{"compound": "Ca4CuGa3", "space_group": "Pmm2, No. 25", "method": "r2SCAN", "colour CIELAB (L*)": 79, "colour CIELAB (a*)": 4, "colour CIELAB (b*)": 5, "colour CIELAB (C*)": 6}
{"compound": "YCu4P3", "space_group": "P4/mmm, No. 123", "method": "r2SCAN", "colour CIELAB (L*)": 74, "colour CIELAB (a*)": -2, "colour CIELAB (b*)": 0.00, "colour CIELAB (C*)": 2}
{"compound": "Sr3Mn2ScO9", "space_group": "P-3m1, No. 164", "method": "r2SCAN+U", "colour CIELAB (L*)": 53, "colour CIELAB (a*)": -8, "colour CIELAB (b*)": -2, "colour CIELAB (C*)": 8}
{"compound": "Au3AlBi2", "space_group": "Pm, No. 6", "method": "r2SCAN", "colour CIELAB (L*)": 89, "colour CIELAB (a*)": 0.00, "colour CIELAB (b*)": 1, "colour CIELAB (C*)": 1}
{"compound": "CaZnSi", "space_group": "Pnma, No. 62", "method": "r2SCAN", "colour CIELAB (L*)": 78, "colour CIELAB (a*)": -3, "colour CIELAB (b*)": -3, "colour CIELAB (C*)": 4}
{"compound": "Nb3GeC", "space_group": "Cmcm", "method": "r2SCAN", "colour CIELAB (L*)": 78, "colour CIELAB (a*)": 1, "colour CIELAB (b*)": 4, "colour CIELAB (C*)": 4}
{"compound": "zirconium (Zr)", "space_group": "R-3m, No. 166", "method": "r2SCAN", "colour CIELAB (L*)": 81, "colour CIELAB (a*)": 1, "colour CIELAB (b*)": 1, "colour CIELAB (C*)": 1}
{"compound": "LiGaGe", "space_group": "P63mc, No. 186", "method": "r2SCAN", "colour CIELAB (L*)": 79, "colour CIELAB (a*)": -3, "colour CIELAB (b*)": -6, "colour CIELAB (C*)": 7}
{"compound": "Ti2Pt4Cu3", "space_group": "C2/m", "method": "r2SCAN", "colour CIELAB (L*)": 80, "colour CIELAB (a*)": 2, "colour CIELAB (b*)": 1, "colour CIELAB (C*)": 2}
{"compound": "BaCu2Ge2", "space_group": "P4/nmm", "method": "r2SCAN", "colour CIELAB (L*)": 74, "colour CIELAB (a*)": 7, "colour CIELAB (b*)": 17, "colour CIELAB (C*)": 18}
{"compound": "Sc6Te3Se2S", "space_group": "C2/m", "method": "r2SCAN", "colour CIELAB (L*)": 62, "colour CIELAB (a*)": 10, "colour CIELAB (b*)": 7, "colour CIELAB (C*)": 12}
{"compound": "NaAu3Ge", "space_group": "Pa-3, No. 205", "method": "r2SCAN", "colour CIELAB (L*)": 82, "colour CIELAB (a*)": 0.00, "colour CIELAB (b*)": 0.00, "colour CIELAB (C*)": 0.00}
{"compound": "La2GaSn8", "space_group": "P4/mmm, No. 123", "method": "r2SCAN", "colour CIELAB (L*)": 88, "colour CIELAB (a*)": -1, "colour CIELAB (b*)": 2, "colour CIELAB (C*)": 2}
{"compound": "La4HfN5", "space_group": "I4", "method": "r2SCAN", "colour CIELAB (L*)": 54, "colour CIELAB (a*)": -1, "colour CIELAB (b*)": -3, "colour CIELAB (C*)": 4}
{"compound": "Mg8PtAg2", "space_group": "C2/m, No. 12", "method": "r2SCAN", "colour CIELAB (L*)": 90, "colour CIELAB (a*)": -3, "colour CIELAB (b*)": 3, "colour CIELAB (C*)": 4}
{"compound": "Ca2Pt3InAl4", "space_group": "P-4m2, No. 115", "method": "r2SCAN", "colour CIELAB (L*)": 85, "colour CIELAB (a*)": -1, "colour CIELAB (b*)": 7, "colour CIELAB (C*)": 7}